substitutional hydrogen on an oxygen site, H_O, in amorphous indium gallium zinc oxide (In:Ga:Zn = 4:2:3), Ga–H–Zn bridge in charge state +1, Ga–H 1.58 Å, H–Zn 1.96 Å, min. H···O separation 2.59 Å
functional: r2SCAN
remark: a learned potential made the glass; this method's wavenumbers just missed their lab check
highest harmonic vibrational frequency of H: 1829 cm-1
Bader net charge on hydrogen: -0.43 e

substitutional hydrogen on an oxygen site, H_O, in amorphous indium gallium zinc oxide (In:Ga:Zn = 3:1:2), Zn–H–In bridge in charge state +1, Zn–H 1.67 Å, H–In 1.95 Å, min. H···O separation 2.77 Å
functional: r2SCAN
remark: a learned potential made the glass; this method's wavenumbers just missed their lab check
highest harmonic vibrational frequency of H: 1512 cm-1
Bader net charge on hydrogen: -0.46 e

interstitial H in amorphous Ga2O3, charge -1, with H bonded to Ga at 1.72 Å, Ga at 1.75 Å, and 2.35 Å from the nearest O
functional: r2SCAN
remark: a learned potential made the glass; this method's wavenumbers just missed their lab check
highest harmonic vibrational frequency of H: 1493 cm-1
Bader net charge on hydrogen: -0.50 e

an O vacancy holding one H in amorphous In-Ga oxide (In:Ga = 3:1), charge +1, with H bonded to In at 1.94 Å, In at 2.21 Å, and 2.78 Å from the nearest O
functional: r2SCAN
remark: a learned potential made the glass; this method's wavenumbers just missed their lab check
highest harmonic vibrational frequency of H: 1142 cm-1
Bader net charge on hydrogen: -0.50 e

substitutional hydrogen on an oxygen site (H_O) in amorphous In₂O₃, charge +1, H coordinated by 2 In (1.88 Å, 2.17 Å), nearest-neighbour O of H at 2.81 Å
functional: r2SCAN
remark: a learned potential made the glass; this method's wavenumbers just missed their lab check
highest harmonic vibrational frequency of H: 1191 cm-1
Bader net charge on hydrogen: -0.46 e

H at an O vacancy site in amorphous In Zn oxide with In and Zn in the atomic ratio 2:1, charge +1, H coordinated by 2 In (1.82 Å, 2.27 Å), nearest-neighbour O of H at 2.81 Å
functional: r2SCAN
remark: a learned potential made the glass; this method's wavenumbers just missed their lab check
highest harmonic vibrational frequency of H: 1466 cm-1
Bader net charge on hydrogen: -0.45 e

substitutional hydrogen on an oxygen site (H_O) in amorphous InGaZnO₄, defect charge -1, Ga–H bond of 1.56 Å, H to nearest O 2.62 Å
functional: r2SCAN
remark: a learned potential made the glass; this method's wavenumbers just missed their lab check
highest harmonic vibrational frequency of H: 1866 cm-1
Bader net charge on hydrogen: -0.44 e

substitutional hydrogen on an oxygen site, H_O, in amorphous indium gallium zinc oxide (In:Ga:Zn = 3:2:1), charge +1, H coordinated by 2 Ga (1.68 Å, 1.79 Å), nearest-neighbour O of H at 2.64 Å
functional: r2SCAN
remark: a learned potential made the glass; this method's wavenumbers just missed their lab check
highest harmonic vibrational frequency of H: 1554 cm-1
Bader net charge on hydrogen: -0.51 e

an O vacancy holding one H in amorphous In-Ga-Zn oxide (In:Ga:Zn = 1:1:2), charge -1, with H bonded to Zn at 1.58 Å, Ga at 1.72 Å, and 2.54 Å from the nearest O
functional: r2SCAN
remark: a learned potential made the glass; this method's wavenumbers just missed their lab check
highest harmonic vibrational frequency of H: 1867 cm-1
Bader net charge on hydrogen: -0.45 e

H_i defect in amorphous In-Ga-Zn oxide, cation ratio In:Ga:Zn = 2:3:1, charge -1, with H bonded to Zn at 1.67 Å, Ga at 2.04 Å, In at 2.17 Å, In at 2.32 Å, and 2.40 Å from the nearest O
functional: r2SCAN
remark: a learned potential made the glass; this method's wavenumbers just missed their lab check
highest harmonic vibrational frequency of H: 1457 cm-1
Bader net charge on hydrogen: -0.50 e

H at an O vacancy site in amorphous In Zn oxide with In and Zn in the atomic ratio 1:3, Zn–H–In bridge in charge state +1, Zn–H 1.64 Å, H–In 1.95 Å, min. H···O separation 2.73 Å
functional: r2SCAN
remark: a learned potential made the glass; this method's wavenumbers just missed their lab check
highest harmonic vibrational frequency of H: 1687 cm-1
Bader net charge on hydrogen: -0.46 e

an O vacancy holding one H in amorphous In-Ga-Zn oxide (In:Ga:Zn = 10:1:1), charge +1, with H bonded to In at 1.84 Å, In at 1.99 Å, and 2.79 Å from the nearest O
functional: r2SCAN
remark: a learned potential made the glass; this method's wavenumbers just missed their lab check
highest harmonic vibrational frequency of H: 1484 cm-1
Bader net charge on hydrogen: -0.45 e